AlW3 (space group Cmmm) by r²SCAN -> V/N 16 Å3/atom
Ca2Ag5Au4 (space group Fmmm) by r²SCAN -> worst-axis resistivity scaling figure of merit ρ0 × λ 20.9 ×10⁻¹⁶ Ω m²
BaNbO16I5 (space group Cc) by HSE -> calculated energy band gap 4.3 eV [measured: band gap 3.64 eV]
Sc3Pt2CuIn3 (space group P-62m) by r²SCAN -> density of states at the Fermi energy 0.38 per eV per atom
Ir2FeSr6O12 (space group C2/m) by HSE -> calculated spin-resolved band gap (one channel) 3.86 eV
Zn3Pt2Ba (space group C2/m) by r²SCAN -> density of states at the Fermi energy 0.35 per eV per atom
ZrAg2BaF8 (space group P2/m) by r²SCAN -> B/G ratio 2.96, longitudinal speed of sound 3.41 km/s, shear-wave speed cs 1.65 km/s, average speed of sound 1.85 km/s, Debye temperature TD 218 K, minimum phonon thermal conductivity 0.58 W m⁻¹ K⁻¹
Mn2NbP12 (space group C2/c) by r2SCAN shifted to the HSE06 gap -> calculated E_onset − Eg 0.29 eV, energy at which direct absorption first reaches 10 per micrometre 1.60 eV, absorption coefficient at 589 nm from direct transitions 13 per μm, ideal solar cell efficiency for a 0.5 μm thick absorber with direct absorption only 23.9 %
Al4ZnCu3Y2 (space group P-4m2) by r²SCAN -> Al 3p electron count per atom (filled states) 2.6, band center ε_3p − EF of occupied Al states -2.76 eV
NbB2 (space group I4_1/amd) by r²SCAN -> Nb 4d electron count per atom (filled states) 4.1, band center ε_4d − EF of occupied Nb states -4.66 eV, B 2p electron count per atom (filled states) 2.4, band center ε_2p − EF of occupied B states -6.13 eV
MnCo2Se4 (space group Fd-3m) by r²SCAN -> Co 3d electron count per atom (filled states) 7.7, centre of gravity of the occupied Co 3d states with respect to the top of the valence band -1.40 eV, Mn 3d electron count per atom (filled states) 5.4, centre of gravity of the occupied Mn 3d states with respect to the top of the valence band -2.89 eV, Se 4p electron count per atom (filled states) 4.6, centre of gravity of the occupied Se 4p states with respect to the top of the valence band -3.32 eV
BaCeO3 (space group Pnma) by r²SCAN -> band gap pressure coefficient 10.8 meV/GPa, calculated volumetric deformation potential of the energy gap -1.30 eV, calculated volume deformation potential of the minimum direct band gap -1.30 eV, bulk modulus −V(∂P/∂V) 120 GPa
C12H19NO4 (space group P2_1) by r2SCAN+rVV10 -> B/G ratio 2.54, longitudinal speed of sound 4.32 km/s, shear-wave speed cs 2.20 km/s, average speed of sound 2.46 km/s, Debye temperature TD 364 K, minimum phonon thermal conductivity 1.2 W m⁻¹ K⁻¹
Co2Gd3Ge3 (space group Cmcm) by r²SCAN -> worst-axis resistivity scaling figure of merit ρ0 × λ 55.0 ×10⁻¹⁶ Ω m², current spin polarization -37 %
IrCuSrO6 (space group C2) by r²SCAN -> calculated Eg (direct) 0.58 eV
pyrochlore Ti2Y2O7 by GW (G0W0 from r2SCAN) -> calculated Eg (direct) 4.84 eV, QP renormalization factor Z_VBM 0.74, Z(CBM) 0.74, calculated Eg^SOC 4.81 eV, calculated direct band gap with SOC 4.83 eV